DFT results

r²SCAN run on smithsonite (zinc carbonate), at a pressure of 10 GPa finished: hole mass (harmonic mean over directions) = 1.614 m_e
PBE+D3(BJ) run on antimony trisulfide (Sb₂S₃) (C2/m) finished: hole mass (harmonic mean over directions) = 0.470 m_e
r²SCAN run on cubic calcium titanate (remark: doubtful) finished: hole mass (harmonic mean over directions) = 1.152 m_e
GGA-PBEsol run on ordered SnS₁.₂₅Se₀.₇₅ (R3m), -2.25% [11̄00] uniaxial strain, lateral dimensions fixed (remark: doubtful) finished: hole mass (harmonic mean over directions) = 0.623 m_e
GGA-PBE run on PNb2VO10 (Pm) (remark: doubtful) finished: hole mass (harmonic mean over directions) = 4.640 m_e
LDA run on SnGe3Se3Te (Pm), +1.8% shear strain between [100] and [010] (remark: doubtful: the gap is so narrow that the bands may be inverted) finished: hole mass (harmonic mean over directions) = 0.251 m_e
rev-vdW-DF2 run on Sc2Ge2Se5 (P-3m1) finished: hole mass (harmonic mean over directions) = 0.675 m_e
GFN1-xTB (tight binding) run on copper(I) bromide (CuBr), freestanding sheet (remark: doubtful) finished: hole mass (harmonic mean over directions) = 5.347 m_e
PBE+D3(BJ) run on ordered GaTe₀.₅Se₀.₅ (P6̄m2), -2.4% [112̄0] uniaxial strain, lateral dimensions fixed finished: hole mass (harmonic mean over directions) = 0.132 m_e, energy relative to the unstrained cell = 4.558 meV/atom, uniaxial stress, positive in tension = -2.121 GPa
r²SCAN run on Hf₂ZrSiO₈ (C222) (remark: doubtful) finished: hole mass (harmonic mean over directions) = 2.985 m_e
LDA run on Cd₃S₂Se (Cm) finished: hole mass (harmonic mean over directions) = 0.218 m_e
GGA-PBEsol run on Hf₃SiO₈ (Immm), (100) biaxial strain, ε = -1.5% finished: hole mass (harmonic mean over directions) = 1.660 m_e, energy relative to the unstrained cell = 6.979 meV/atom, mean in-plane stress, positive in tension = -6.455 GPa
GGA-PBEsol run on SnGeSc₂Sb₂S₈ (C222) (remark: doubtful: the gap is so narrow that the bands may be inverted) finished: hole mass (harmonic mean over directions) = 0.099 m_e
GGA-PBE run on PbSnZr2O6 (P4/mmm) (remark: doubtful) finished: hole mass (harmonic mean over directions) = 0.459 m_e
GGA-PBE run on BiSbS₃, freestanding sheet, biaxial in-plane strain ε = +3% finished: hole mass (harmonic mean over directions) = 1.167 m_e, energy relative to the unstrained cell = 13.60 meV/atom, mean in-plane stress, positive in tension = 2.548 N/m
LDA run on CdMnSe₂ (Cm), (010) biaxial strain, ε = -1.6% finished: hole mass (harmonic mean over directions) = 0.555 m_e, largest spin moment on one atom = 4.519 μB
r²SCAN run on ordered Hf₀.₇₅Zr₀.₂₅O₂ (P1) (remark: doubtful) finished: hole mass (harmonic mean over directions) = 2.532 m_e
GGA-PBE run on YIn2Al2N5 (Cm) finished: hole mass (harmonic mean over directions) = 1.564 m_e
PW91 run on YScAlN₃ (C2/m) finished: hole mass (harmonic mean over directions) = 0.393 m_e
LDA run on ordered SnS₁.₅Se₀.₅ (Imm2), uniaxial [100] strain of -1.2% (remark: doubtful) finished: hole mass (harmonic mean over directions) = 0.516 m_e
GGA-PBE run on Ba₂ZrTiO₆ (P4/mmm), +3% equibiaxial strain in (001), other strain components zero (remark: doubtful) finished: hole mass (harmonic mean over directions) = 1.249 m_e
TPSS run on BiSb₃Se₄Te₂ (Pm), +3% equibiaxial strain in (001), other strain components zero (remark: doubtful) finished: hole mass (harmonic mean over directions) = 0.208 m_e
vdW-DF-cx run on ScSbI6 (R3) finished: hole mass (harmonic mean over directions) = 0.947 m_e
GGA-PBEsol run on potassium tetrathiophosphate (K₃PS₄) (I4̄2m) (remark: doubtful) finished: hole mass (harmonic mean over directions) = 5.715 m_e